Calculated properties

Sr3ZnTa2O9 (#164) by r2SCAN meta-GGA → density 7.13 g/cm³, energy above competing phases -11 meV/atom, cohesive energy 6.32 eV/atom
half-Heusler YNiSb by the RPA on a second structure type (on r2SCAN's orbitals) → relative energy of the ZrBeSi-type form by the RPA 95 meV per atom, absolute RPA energy difference from the ZrBeSi-type form 95 meV per atom
SbAsSe3 (#14) by r2SCAN+rVV10 → energy of formation -0.19 eV/atom
barite-type CaSO4 (Pnma), (211) surface by r2SCAN meta-GGA → surface energy 0.49 J/m2